Simulation summary

Within EAM (force field), Fe5Pt3Ni2 [No. 123] is found to have an average volume per atom of 12 Å³/atom.
Within rigid-ion Morse (force field), MgZnO2 [P3m1] (+0.8% biaxial strain in the (0001) plane) is found to have a strain-induced change in total energy of 0.664 meV per atom and an average in-plane stress (tensile positive) of 1.099 GPa.
Within PET-MAD-S 1.6+D3(BJ) (machine-learned potential), Y2ScInN4 [No. 160] is found to have a heat of formation of -1.6 eV atom⁻¹.
TiTaNbC3 [P-3m1] (P-3m1 order with 33% unlike pairs) was studied in GGA-PBEsol, where its density of states N(E) averaged over approximately E_F ± 0.4 eV equals 0.315 states/eV per atom and its energy relative to the P3m1 ordering equals 0.205 meV per atom.